First-principles data

When Rb3AgGe4 (Pmmn) is calculated with r2SCAN shifted to the HSE06 gap, the computed onset above band gap is 0.47 eV, the onset of direct absorption at 10 per μm is 1.98 eV and the efficiency of an ideal solar cell 0.5 μm thick by direct absorption is 17.9 %.

We ran r2SCAN+rVV10 shifted to the HSE06 gap on K2NaSb (P6_3/mmc, hexagonal) and found that its computed onset above band gap is 0.18 eV, its onset of direct absorption at 10 per μm is 2.08 eV, its direct absorption at 589 nm is 12 per μm and its efficiency of an ideal solar cell 0.5 μm thick by direct absorption is 26.4 %.

When FeLi3Mn2O6 (C2/m, monoclinic) is calculated with r2SCAN+U shifted to the HSE06 gap, the computed onset above band gap is 0.40 eV, the onset of direct absorption at 10 per μm is 2.89 eV, the direct absorption at 589 nm is 0.063 per μm and the efficiency of an ideal solar cell 0.5 μm thick by direct absorption is 11.1 %.

We ran r2SCAN+U shifted to the HSE06 gap on Ni2Pd3O8 (C2/m) and found that its computed onset above band gap is 0.10 eV, its onset of direct absorption at 10 per μm is 2.98 eV, its direct absorption at 589 nm is 0.00 per μm and its efficiency of an ideal solar cell 0.5 μm thick by direct absorption is 11.2 %.